Computed values

At the r²SCAN+U+rVV10 level, TiSbCO5 (C2/m, No. 12) shows a crystal density of 3.88 g/cm^3 and an E_compound − E_competing phases of 118 meV atom⁻¹. At the r2SCAN level, CrGeO3(OH) (P21) shows an E_f of -1.84 eV/atom.